Computed values

compound; case; method; remark; result
amorphous In-Ga-Zn oxide (In:Ga:Zn = 2:2:1); O atom (bonded to 2 In, 1 Ga and 1 Zn at 1.94 to 2.23 Å), defect-free, quenched sample 2; LAK on r2SCAN geometries; "such values missed their lab check; a learned potential made the glass"; oxygen-17 quadrupolar coupling C_Q -1.66 MHz
amorphous InGaZnO4 (cooled at 270 K/ps); O atom (bonded to 1 In and 2 Ga at 1.83 to 2.18 Å), defect-free, quenched sample 4; HSE06 on r2SCAN geometries; "such values missed their lab check; a learned potential made the glass"; oxygen-17 quadrupolar coupling C_Q 4.92 MHz
Σ5 (430)/(100)[001] asymmetric tilt grain boundary in CsCl-type RuAl; -; RPBE; "not checked against measurements; may depend on the cell's size"; work of separation, W_sep 3.07 J/m²
wurtzite AlN with Gd on 8.33% of the cation sites; stress-free, one quasi-random Al44Gd4N48 cell, single domain; DFT (r2SCAN); not checked against measurements; "stiffness matrix element C11 353 GPa; stiffness matrix element C12 137 GPa; stiffness matrix element C13 112 GPa; stiffness matrix element C33 334 GPa; stiffness matrix element C44 107 GPa"